First-principles data

Compound & Symmetry & System & Functional & Remark & Result \\
\hline
NiCu$_2$GeO$_4$ & P2/m & at a temperature of 600 K & r²SCAN+U & - & 50% quantile of the κ$_L$-weighted phonon frequency distribution 59 1/cm; 90% quantile of the κ$_L$-weighted phonon frequency distribution 238 1/cm \\
SrMnB$_2$O$_6$ & R$\bar{3}$ & at a temperature of 300 K & r²SCAN+U & - & 50% quantile of the κ$_L$-weighted phonon frequency distribution 72 1/cm; 90% quantile of the κ$_L$-weighted phonon frequency distribution 258 1/cm \\
AlZn$_2$Pd$_3$ & P$\bar{3}$m1 & - & r2SCAN & - & theoretical bandgap 0.00 eV \\
CrCu$_2$S$_4$ & I$\bar{4}$2m & - & r²SCAN+rVV10 & - & mean on-site interatomic force constant (IFC) for Cu 122 N/m; mean on-site interatomic force constant (IFC) for Cr 422 N/m; mean on-site interatomic force constant (IFC) for S 170 N/m \\
Nd2 S5 Sn1 & Pbam, #55 & for T = 300 K & r2SCAN & - & median group velocity v$_g$ of the heat carriers in the most thermally resistive direction 1.7 km/s; τ$_{median}$ of heat carriers along the axis of smallest κ 7.0 ps \\
SrRu3O9 & P21/m & at 300 K & r2SCAN & - & single-grain lattice thermal conductivity κ$_l$ (a axis, 100 nm grain) 3.8 W/mK; κ$_L$ along b in a single 100 nm grain 6.7 W/mK; c-axis κ$_{ph}$ within one 100 nm crystallite 3.6 W/mK \\
TaAgTeO$_6$ & P$\bar{3}$1c & at a temperature of 300 K & r2SCAN & - & median group velocity of heat-carrying phonons along the direction of highest thermal conductivity 1.9 km/s; median lifetime of phonons carrying heat along the best-conducting direction 4.1 ps \\
In$_3$Co & P4$_2$/mnm & - & r2SCAN & without LO-TO splitting & highest optical phonon frequency at Γ 245 1/cm \\
KAuF$_6$ (potassium hexafluoroaurate) & R$\bar{3}$m & p-type conduction & r²SCAN with spin–orbit coupling & The holes are so heavy that they may hop rather than move in bands, which the calculation assumes & (S²σ/τ)_max at room temperature 7.4 ×10¹⁰ W/(m K² s); (S²σ/τ)_max at T = 600 K 5.0 ×10¹⁰ W/(m K² s); (S²σ/τ)_max at T = 900 K 3.8 ×10¹⁰ W/(m K² s) \\
4H-Cu & P63/mmc & - & r2SCAN & - & ħω_max 32 meV \\
Bi$_2$Ge$_3$Se$_6$ & R3m & n-type conduction & r²SCAN with spin–orbit coupling & The undoped crystal's own electrons and holes change the coefficient by 10 μV/K or more up to 10²¹ per cm³ at 300 K, up to 10²¹ at 600 K and up to 10²¹ at 900 K, and the second set's often at heavier doping and lower temperature too. Those values hang on the overlap, and on giving electrons and holes the same relaxation time. r2SCAN can close a real gap. HSE06 gives these bands no gap & 900 K Seebeck coefficient when doped to 1e+18 carriers per cubic centimeter -10 μV K⁻¹; 900 K Seebeck coefficient when doped to 1e+19 carriers per cubic centimeter -10 μV K⁻¹; 900 K Seebeck coefficient when doped to 1e+20 carriers per cubic centimeter -11 μV K⁻¹; 900 K Seebeck coefficient when doped to 1e+21 carriers per cubic centimeter -18 μV K⁻¹ \\
Hf$_4$Ca$_3$SrO$_{12}$ & Pm & p-type conduction & HSE06 with spin–orbit coupling & - & 300 K Seebeck coefficient when doped to 1e+18 carriers per cubic centimeter 624 μV K⁻¹; 300 K Seebeck coefficient when doped to 1e+19 carriers per cubic centimeter 428 μV K⁻¹; 300 K Seebeck coefficient when doped to 1e+20 carriers per cubic centimeter 247 μV K⁻¹; 300 K Seebeck coefficient when doped to 1e+21 carriers per cubic centimeter 112 μV K⁻¹ \\
delafossite CuInO2 & R-3m & at 300 K & r2SCAN & - & median mean free path of heat-carrying phonons 150 nm; median group velocity v$_g$ of the heat carriers 2.8 km/s; median relaxation time τ of the heat carriers 43 ps \\
PtP$_2$S$_6$ & R3 & - & r²SCAN+rVV10 & without LO-TO splitting & highest optical phonon frequency at Γ 585 1/cm \\
FeSi$_4$P$_4$ & P1 & - & HSE06 with spin–orbit coupling & - & undoped Seebeck coefficient along the best-conducting direction at 900 K -359 μV K⁻¹; Seebeck coefficient α without doping (second most conductive axis, T = 900 K) -564 μV K⁻¹; thermopower S at 900 K (undoped, direction of third-highest electrical conductivity) -136 μV K⁻¹ \\
NbPdCa$_2$O$_6$ & P2$_1$/m & - & r2SCAN & - & one-dimensional rms displacement of Ca atoms at 0 K 0.049 Å; one-dimensional rms displacement of Pd atoms at 0 K 0.031 Å; one-dimensional rms displacement of Nb atoms at 0 K 0.032 Å; one-dimensional rms displacement of O atoms at 0 K 0.057 Å \\
β-lithium orthotantalate & C2/c & - & r2SCAN & - & √⟨u_a²⟩ of O at 298 K 0.079 Å; root mean square displacement (RMSD) of O along the crystallographic b axis at 298 K 0.079 Å; O c-axis RMS displacement at 298 K 0.077 Å \\
SrMgGe & P4/nmm & - & r2SCAN & - & F$_{vib}$ including zero-point energy at 50 K 28 meV per atom; F$_{vib}$ including zero-point energy at 100 K 23 meV per atom; F$_{vib}$ including zero-point energy at 200 K 2 meV per atom; F$_{vib}$ including zero-point energy at 298 K -30 meV per atom; F$_{vib}$ including zero-point energy at 600 K -171 meV per atom; F$_{vib}$ including zero-point energy at 1000 K -419 meV per atom \\
ZrU$_2$S$_5$ & Pnma & at a temperature of 600 K & r2SCAN & - & median mean free path of heat-carrying phonons 20 nm; median group velocity v$_g$ of the heat carriers 2.1 km/s; median relaxation time τ of the heat carriers 8.4 ps \\
ordered MgTe$_{0.5}$S$_{0.5}$ & I$\bar{4}$2d & at a temperature of 300 K & r²SCAN+rVV10 & - & 50% quantile of the κ$_L$-weighted phonon frequency distribution 36 1/cm; 90% quantile of the κ$_L$-weighted phonon frequency distribution 86 1/cm \\
HfMgN$_2$ & R$\bar{3}$m & at a temperature of 300 K & r2SCAN & - & third-order force as a percentage of the second-order force for classical thermal displacements 12; percentage share of four-phonon interactions in the scattering of heat-conducting phonons 6; percentage of lattice thermal conductivity from wave-like tunnelling 1 \\
NiTmGe$_3$ & Cmmm & - & r2SCAN & - & plasma energy ħω_p along a 5.1 eV; b-axis plasma energy 2.6 eV; plasma energy along the c axis 4.8 eV \\
Ba(BrO$_3$)$_2$·H$_2$O & C2/c & p-type conduction & r²SCAN with spin–orbit coupling & The holes are so heavy that they may hop rather than move in bands, which the calculation assumes & (S²σ/τ)_max at room temperature 13 ×10¹⁰ W/(m K² s); (S²σ/τ)_max at T = 600 K 14 ×10¹⁰ W/(m K² s); (S²σ/τ)_max at T = 900 K 13 ×10¹⁰ W/(m K² s) \\
Cu2BeSiSe4 & I-42m & at 300 K & r2SCAN & - & median mean free path of heat-carrying phonons 110 nm; median group velocity v$_g$ of the heat carriers 2.5 km/s; median relaxation time τ of the heat carriers 42 ps \\